DFT results

According to HSE, Hf2Mn2CSi2 (space group I4/mmm) (in the ferromagnetic phase) has a magnetization M of 0.47 μB/atom.